Simulation summary

Q: What does PBEsol give for the band of the antisymmetric Ti-N stretch of N bonded to two C and Ti (mixed with the rock of CH3 bonded to N; one mode per cell) at the reacting site after the step Ti(NMe2)4 → Ti(NMe2)3* + NMe2* on (2×2)-O/Ru(0001), 0.25 ML in hcp hollow sites (A_cell = 1.0 nm²) (remark: the product may have lower forms)?
A: The avg. bond length (stretching bonds) is 1.949 Å.

Q: What does ωB97M-V//r2SCAN+rVV10 give for the reaction O-H* + O-Hf(OtBu)3* → (O)2Hf(OtBu)2* + tBuOH (later ligand exchange; following O-H* + Hf(OtBu)4 → O-Hf(OtBu)3* + tBuOH; the grafted Hf is bonded to two O of the surface) on hydroxylated m-HfO2(-111) with 2.3 terminal and 2.3 bridging OH groups per nm² (lateral cell area of 1.31 nm²) (remark: not checked against measurements)?
A: The energy change of reaction to the separated products at the most favorable site identified is 1.99 eV.